Q: What does PBE give for CuAl₃ (P6₃/mmc)?
A: The density is 3.744 g/cm³, the mean distance to the nearest neighbour is 2.526 Å, the lattice constant a is 4.354 Å, the lattice constant c is 7.806 Å and the mean distance from the Cu site to its 11 nearest neighbours is 2.707 Å.

Task: estimate the PET-OMat-S (machine-learned potential) result for cubic PbHfO3 (Pm-3m).
Answer: bulk modulus 166 GPa
When PbHfO3 (orthorhombic perovskite, Pbam) is measured, the bulk modulus is 142 GPa.

Q: What does PET-OMAD-S (machine-learned potential) give for ordered GeS₀.₅Se₀.₅ (P4/mmm)?
A: The formation energy is -0.25 eV per atom.

Task: estimate the PET-OMat-S (machine-learned potential) result for Au2Ni3Sn2 (Cm) (-1.6% uniaxial strain along [010]).
Answer: volume 16.8 Å³ per atom

Task: estimate the PBEsol result for ordered Ga₀.₇₅In₀.₂₅Sb (P3m1).
Answer: volume 29.9 Å³ per atom

Q: What does PET-OMAD-S (machine-learned potential) give for ordered Cd₀.₄Zn₀.₆S (R3m) (+1.2% biaxial strain in the (0001) plane)?
A: The volume is 21.7 Å³ per atom.

Task: estimate the r2SCAN result for ordered Ta₀.₅Nb₀.₅P (Imm2).
Answer: formation energy -1.06 eV per atom

Task: estimate the LDA result for nickel disilicide (Fm-3m).
Answer: density of states within about 0.2 eV of the Fermi level 0.293 states/eV per atom and mean Fermi velocity 6.700 10⁵ m/s

Q: What does GW (G0W0@PBEsol) give for Cu2InAlO4 (P-3m1)?
A: The calculated band gap is 1.65 eV.

Q: What does vdW-DF-C09 give for InScAsI (P-6m2) (remark: doubtful)?
A: The density of states within about 0.2 eV of the Fermi level is 0.495 states/eV per atom.

Task: estimate the PBE result for NbMoNi₆ (P-6m2) (at 2.5 GPa).
Answer: density of states within about 0.2 eV of the Fermi level 0.683 states/eV per atom

Q: What does PBEsol give for K₂AuCuO₄ (Amm2)?
A: The density is 4.552 g/cm³, the mean distance to the nearest neighbour is 2.054 Å, the lattice constant c is 11.60 Å and the mean distance from the K site to its first shell of neighbours is 2.877 Å.

Task: estimate the PBEsol result for AuCu4In3 (P-6m2).
Answer: density of states within about 0.2 eV of the Fermi level 0.324 states/eV per atom

Q: What does PBEsol give for NiCu₃Al₄ (Pmmm) (+2.4% uniaxial strain along [100])?
A: The volume is 12.6 Å³ per atom.

Q: What does LAK give for Mg₅AgAuZn₅ (Pm) (-1.5% biaxial strain in the (010) plane, other dimensions held) (remark: doubtful: the average over energy may be far from the value at the Fermi level itself, and can even change the other way)?
A: The density of states within about 0.4 eV of the Fermi level is 0.286 states/eV per atom.

Task: estimate the PBEsol result for ScAlN2 (P4/mmm) (at 6 GPa).
Answer: calculated smallest direct gap 0.542 eV